Simulation summary

According to PBEsol, monoclinic NaLiCdO2 in C2/m (under biaxial strain of +0.75% in the (001) plane) has a lowest zone-center optical phonon frequency (negative if imaginary) of 47.66 cm⁻¹.
At the LDA level, tetragonal Be2Mg2SeTe3 in P-4m2 shows a lowest zone-center optical phonon frequency (negative if imaginary) of 32.68 cm⁻¹.